compound  symmetry  system  method  remark  result
cubic ZrC  Fm3̄m  interstitial Ru diffusion  HSE06 on r2SCAN geometries  not checked against measurements; a hybrid on so coarse a k-mesh is unreliable in a metal  3D migration barrier 0.93 eV
electron-attachment-induced fragmentation of vapor-phase C₂H₅Br into C₂H₅⁻ and neutral Br  -  parent molecule: bromoethane  ωB97M-V//ωB97X-D3(BJ)  not checked against measurements  0 K thermochemical threshold energy 3.15 eV
α-Al2O3  R-3c  W on Al's site, charge +3  HSE06  -  W self-force constant along the softest principal axis 44.7 eV/Å²; on-site force constant of W along the intermediate principal axis 50.8 eV/Å²; on-site force constant of W along the stiffest direction 50.8 eV/Å²
bare W(110) surface versus an amorphous Si₃N₄ surface with 4.3 NH₂ per nm² and 4.3 NH per nm²  -  initial uptake of bis(ethylbenzene)molybdenum after the inhibitor acetic acid (100 Pa; a layer with a one-molecule gap in each cell wherever it stays), precursor pressure of 10 Pa  transition-state theory on optB88-vdW//r2SCAN+rVV10 (no better than guessing on published processes)  r2SCAN+rVV10 missed its lab check on sticking probabilities; first steps on ideal surfaces, not a film's selectivity; one patch of a glass that a learned potential made; the limits are for a further step that takes 1 s or no time; the slab has a lower form; this approach missed its lab check on selectivity; uptake on Si3N4 is rough; uptake on W(110) is rough  lower bound on log10(r_uptake on W(110) / r_uptake on Si₃N₄) at 150 °C -21.3; upper limit of log10 of the uptake rate on W(110) over that on Si₃N₄ at 150 °C -7.5
hydrogenated amorphous silicon carbide (SiC:H) with 42% H (modelled as Si40C44H60)  -  reaction Si-Si + NH3 → Si-NH2 + H-Si of one molecule with one Si-Si bond, at one 2.21 Å bond picked as typical, with the attacked Si bonded to 1 H, 2 C and 1 Si, and the leaving Si to 3 C and 1 Si at angles of 88°, 100° and 115° to the bond  r2SCAN+rVV10  the glass is a bond-switching model; the attacked bond doesn't fully break  computed Eg(Γ) at the transition state 2.91 eV; computed Γ-point band gap of the product supercell 2.78 eV
HF adsorbed on β-Si3N4(0001) with 6.0 Si-H and 6.0 NH per nm²  -  coverage 0.67 per nm², intact  rev-vdW-DF2//r2SCAN+rVV10  not checked against measurements  adsorption energy, defined as E(adsorbate/surface) − E(surface) − E(free adsorbate) -0.43 eV
cubic Si  Fd3̄m  Fe_i at the 90° Shockley partial, Burgers vector 1/6⟨112⟩, line along ⟨110⟩, glide plane (111), core structure: glide set, with the single-period reconstruction, one defect per 15.4 Å of line  r2SCAN  -  nearest-neighbor distance of Fe in bulk, q = +1 2.41 angstrom; net charge on the iron atom from Löwdin population analysis, for the bulk defect with total charge +1 0.77 e; Hirshfeld μ(Fe), bulk site, charge state +1 2.46 μ_B
gaseous Ir(PMe3)  -  name: (trimethylphosphine)iridium  binary-encounter-Bethe (BEB) theory on Hartree-Fock orbitals with an ωB97M-V threshold  not checked against measurements; Hartree-Fock's electronic state may differ from DFT's  total electron impact ionisation cross-section at 8 eV 0.308 Å²; total electron impact ionisation cross-section at 10 eV 1.23 Å²; total electron impact ionisation cross-section at 12 eV 2.55 Å²; total electron impact ionisation cross-section at 15 eV 4.72 Å²; total electron impact ionisation cross-section at 20 eV 8.91 Å²; total electron impact ionisation cross-section at 30 eV 14.6 Å²
amorphous InGaZnO_x (In/Ga/Zn molar ratio 4/2/3)  -  O atom (bonded to 2 In and 1 Zn; 2.98 Å from the defect) at interstitial H (charge +1; as a hydroxyl; nearest metals Zn at 2.4 Å, In at 2.5 Å, Zn at 2.6 Å, In at 2.7 Å and Ga at 3.0 Å)  LAK on r2SCAN geometries  such values missed their lab check; a learned potential made the glass  ¹⁷O C_Q 3.77 MHz
AlN  -  Hf–N complex (Hf_{Al}–Nᵢ), charge -2, Cs symmetry, atom: the defect's N, with 5 Al, 1 Hf and 3 N as neighbours  r2SCAN  -  largest eigenvalue of the on-site force-constant matrix (all other atoms held fixed) 32.2 eV/Å²; middle eigenvalue of the on-site force-constant matrix with all other atoms held fixed 23.1 eV/Å²; smallest eigenvalue of the on-site force-constant matrix with all other atoms held fixed 17.8 eV/Å²
amorphous InGaZnO_x (In/Ga/Zn molar ratio 1/2/1)  -  O atom (bonded to 1 In and 2 Ga; 2.57 Å from the defect) at an O vacancy holding two H (charge 0; as two H on metals; the missing O was bonded to 1 In, 2 Ga and 1 Zn; nearest metals Zn at 1.9 Å, Ga at 2.0 Å, In at 2.2 Å, Ga at 3.0 Å and Ga at 3.2 Å)  r2SCAN  not checked against measurements; a learned potential made the glass; includes a lasting rearrangement of the glass; with the core hole its sign may differ  initial-state contribution to the O 1s binding energy shift from the average over O atoms in the defect-free film -0.17 eV; change in the atom's initial-state O 1s binding energy on introducing the defect -0.04 eV
an O vacancy with added N near the interface of amorphous Al2O3 on amorphous InGaZnO4  -  1.6 Å into the amorphous InGaZnO4 from interface 2  HSE06  one site in one model; a metastable level; the glass itself may hold the carrier; includes a wider rearrangement of the stack; an unsure charge correction; this method missed its lab check  thermodynamic transition level ε(+3/+2) relative to the valence band maximum of amorphous InGaZnO₄ 2.15 eV
alpha-GeTe  R3m  Mn on Ge's site, in the growth that favours it most, with chemical potentials relative to the elements of -1.23 eV for Mn and 0 eV for Ge  r2SCAN+rVV10 with HSE06 band edges  the defect may not keep this charge in a larger cell; not checked against measurements  E_f(q = -1, EF = E_VBM) 1.36 eV; E_f(q = -3, EF = E_VBM) 3.05 eV
pseudomorphic V on Pd(110)  -  -  rev-vdW-DF2  the same calculation in r2SCAN+rVV10 missed its lab check on wetting; the program warned about an electronic state  first-layer binding energy per atom with respect to isolated gas-phase atoms (positive if bound) 5.63 eV
the gas-phase dissociative ionization e⁻ + ScH2(NH2) → ScH2 + NH2⁺ + 2 e⁻  -  -  PBE0-D3(BJ)//ωB97X-D3(BJ)  not checked against measurements  0 K thermochemical threshold energy 15.35 eV
bare CoSi₂(111) slab whose topmost trilayer is Si–Co–Si  -  C atom (in C2H5; bonded to 3 H and C; one of 2 alike) of reacted AlEt3 (split into C2H5Al (on Co and Si) and 2 × C2H5 (on Si)), coverage = 0.91/nm2  r2SCAN ΔSCF on r2SCAN+rVV10 geometries  not checked against measurements; other products may be lower  core-level C 1s binding-energy shift (relative to C bonded to 3 H and C in gaseous AlEt3, after adding the adsorbate-free surface's work function) -0.91 eV; initial-state part of the C 1s shift (relative to C bonded to 3 H and C in gaseous AlEt3, after adding the adsorbate-free surface's work function) 1.05 eV; final-state (screening) part of the C 1s shift (relative to C bonded to 3 H and C in gaseous AlEt3, after adding the adsorbate-free surface's work function) -1.96 eV